Calculated properties

| Formula | Space group | Functional | Remark | Result |
|---|---|---|---|---|
| AlPt2Ti2Sb | I-42d | DFT (r2SCAN) | signs depend on the cell's orientation | electrooptic constant r63 1.42 pm/V; electrooptic constant r41 1.37 pm/V |
| Ag3SF | R3 | DFT (r2SCAN) | without LO-TO splitting | highest-frequency Γ mode without LO–TO splitting 291 1/cm |
| K4P3 | Cmcm | r2SCAN + spin-orbit coupling | The undoped crystal's own electrons and holes change the coefficient by 10 μV/K or more up to 10²¹ per cm³ at 300 K, up to 10²¹ at 600 K and up to 10²¹ at 900 K, and the second set's often at heavier doping and lower temperature too. Those values, of which some even have their sign reversed, hang on the overlap, and on giving electrons and holes the same relaxation time. r2SCAN can close a real gap. HSE06 gives these bands no gap | Seebeck coefficient S (undoped, DOS scattering, 300 K) -9 μV K⁻¹; Seebeck coefficient S (undoped, DOS scattering, 600 K) -8 μV K⁻¹; Seebeck coefficient S (undoped, DOS scattering, 900 K) -2 μV K⁻¹ |
| AgGaSnSe4 | I-4 | r2SCAN+rVV10 and r2SCAN | - | ν of the strongest IR band 230 1/cm; integrated intensity of the strongest infrared absorption band 514 km/mol; infrared intensity sum 1095 km/mol; highest longitudinal-optic (LO) polar mode frequency 264 1/cm |